Computed values

We ran r2SCAN meta-GGA on GdAgOSe (#100) and found that its mean Bader charge (Ag) is 0.25 e, its mean Bader charge (Gd) is 2.08 e, its mean Bader charge (O) is -1.36 e and its mean Bader charge (Se) is -0.97 e.
When Rb2PoSe4 (C2/m) is calculated with r²SCAN+rVV10, the mean Bader charge (Rb) is 0.80 e, the mean Bader charge (Po) is 0.49 e and the mean Bader charge (Se) is -0.52 e.